First-principles data

According to GGA-PBEsol, TiNbCo4 in Pmma, orthorhombic (+1.6% biaxial strain in the (010) plane) (remark: doubtful) has a shortest distance from Nb to its first shell of neighbours of 2.732 Å.

According to PBE+D3(BJ), LaNbS4 in Cm, monoclinic has a shortest distance from Nb to its first shell of neighbours of 2.400 Å and a longest distance from Nb to its first shell of neighbours of 2.579 Å.

According to PBE+D3(BJ), NbOI2 in C2, monoclinic has a shortest distance from Nb to its first shell of neighbours of 1.855 Å and a longest distance from Nb to its first shell of neighbours of 2.038 Å.

According to GGA-PBE, Y2TaNbO8 in P2, monoclinic has a shortest distance from Nb to its first shell of neighbours of 1.863 Å and a longest distance from Nb to its first shell of neighbours of 1.991 Å.